Calculated properties

Task: estimate the HSEsol result for Ta3NiBi12O28 (P1).
Answer: calculated E_g 1.01 eV

Q: What does HSE06 hybrid DFT give for hydrohalite (NaCl·2H2O)?
A: The calculated minimum vertical gap between the valence and conduction bands is 6.66 eV.

Q: What does HSE06, as a correction to r2SCAN+rVV10 give for the (100) surface of Sr2CuF6 (Cmce)?
A: The ionization potential from the HSE06 hybrid functional is 9.45 eV and the electron affinity χ of the lowest-energy surface calculated with HSE06 is 3.90 eV.

Task: estimate the GGA-PBEsol result for Al4Ga2O9 (P-3c1).
Answer: calculated minimum vertical gap between the valence and conduction bands 4.65 eV